Simulation summary

DD-r2SCAN + one-dimensional multiphonon theory with HSE06 coupling run on wurtzite AlN in P63mc, Re on Al's site, net spin 1 μB at charge +3 and 2 μB at charge +2 (remark: from an extrapolated curve; other routes probably dominate; the repulsion is overstated; such values missed their lab check badly, and real capture can be far faster) finished: direct multiphonon capture cross-section at 300 K (hole capture at charge +2) = 2.2e-24 cm²
r2SCAN with semicore states run on amorphous oxide of In and Ga in the atomic ratio 1:2, O atom (bonded to 3 Ga at 1.86 to 1.92 Å), defect-free, melt-quenched sample 6 (remark: such values missed their lab check; a learned potential made the glass) finished: quadrupole coupling C_Q of ¹⁷O = 6.32 MHz
DFT (r2SCAN) run on gallium monoarsenide (GaAs) in F-43m, Ni on Ga's site at the As core of the perfect 60° dislocation, Burgers vector 1/2⟨110⟩, line along ⟨110⟩, glide plane (111), core structure: glide set, with a 5/7 ring and a single period, one defect per 16.0 Å of line (remark: this method missed its lab check in Si; an electronic state is unsure) finished: binding energy to the dislocation (positive if they attract, charge 0) = 0.62 eV
HSE06 on r2SCAN geometries run on indium monophosphide (InP) in F-43m, interstitial H at the In-core 90° Lomer dislocation, Burgers vector 1/2⟨110⟩, line along ⟨110⟩, glide plane (001), core structure: 5/7 ring, one defect per 16.7 Å of line (remark: not checked against measurements; the crystal between the cell's cores is strongly sheared) finished: most stable charge state (at the core, Fermi level at mid-gap) = 1 e, most stable charge state (in the bulk, Fermi level at mid-gap) = 1 e, transition level above the bulk valence band (+1/-1, in the bulk) = 1.33 eV